{"compound": "Y4AlCl5", "space_group": "C2/m", "system": "(010) surface, 3.7 Å film", "method": "r²SCAN+D3(BJ)-ATM", "ionization energy [eV]": 3.05}
{"compound": "HgZnSe2", "space_group": "I-42d", "system": "(110) surface, 10.4 Å film", "method": "DFT-r2SCAN", "ionization energy [eV]": 5.74}